* LiSrP [P63/mmc], (11-20) surface, 6.5 Å film: DFT (PBEsol) surface energy σ 1.01 J m-2
* cementite-type Cr₃C: v2-sregTM density of states N(E) averaged over approximately E_F ± 0.4 eV 0.815 states/eV per atom